Computed values

## TiRuRhZn [F-43m], (110) surface, 10.6 Å film
DFT-HSE06 results
calculated band gap Eg: 0.00 eV

## C8 Si5 Ti3 [#160]
DFT-r2SCAN results
remark: doubtful: the cell is unstable against strain in DFT
elastic modulus C44: 25.75 GPa
Poisson's ratio (Hill): 0.331

## Br1 Cl5 Rb2 Ru1 [#107]
DFT-r2SCAN results
highest spin magnetic moment among all atomic sites: 1.433 μB

## Mo2 S2 Se1 Te1, nanosheet
DFT (LDA) results
remark: doubtful
ionization energy: 5.22 eV

## Hf2 Ir3 Mg1 [#123], (110) surface plane, 8.9 Å film
MGGAC results
work function φ: 4.51 eV

## Ga1 Y3 Zn2 [#123], (110) surface plane, 5.0 Å film
DFT-r2SCAN results
calculated band gap Eg: 0.00 eV

## NiI3 [R-3]
rVV10 results
magnetic moment per atom: 0.25 μB/atom

## boron monoselenide [#42], nanosheet, 4 layers
DFT (LDA) results
reciprocal of the direction-averaged inverse hole effective mass: 4.093 m0

## As2SO2 [C2]
DD-RSH-CAM results
calculated band gap Eg: 3.89 eV

## Bi2 Fe1 [#140], (101) surface plane, 8.7 Å film
DFT-r2SCAN results
N(E) within ~0.2 eV of EF: 0.720 states/eV per atom
spin polarization near the Fermi level: -40.19 %
highest spin magnetic moment among all atomic sites: 2.882 μB

## Al2 P2 Sr1 [#194], Si_Al center, 1 in 12
DFT-HSE06 results
remark: doubtful: it includes the strain energy of another functional's geometry
substitutional energy: 1.55 eV

## Hf1 Si2 Ti2 [#127], neutral V_Ti center, 30-atom cell, from the pure elements
PET-OMat-S (machine-learned potential) results
defect formation enthalpy ΔHf: 3.47 eV